HISS predicts that S on O's site in HfZrO4 in Pc (on the O site with 2 Hf + 2 Zr neighbours at a mean 2.19 Å, net spin 1 μB at charge +5 and 0 μB at charge +4, in a metastable form at charge +4) (remark: it has rearranged away from the named sites; one charge is never the lowest (negative U); an unsure charge correction; a lower structure may be missing) has a mass-weighted displacement ΔQ between the charge states (+5/+4) of 6.83 amu^½ Å and a largest displacement of an atom between the charge states (+5/+4) of 0.90 Å.